{"formula": "MnCl2(10-14)", "case": "top Mn atom (originally bonded to 5 Cl) carrying 1 NH2 (the surface has 1 Cl fewer), cell area 1.58 nm²", "xc": "r2SCAN+rVV10", "Mn Bader charge [e]": 1.41, "net Bader charge of all ligands [e]": -0.60, "Δz of the Mn atom (positive outward) [Å]": -0.03, "shortest Mn–surface bond length [Å]": 2.44, "Nb(Mn–surface), remaining": 4}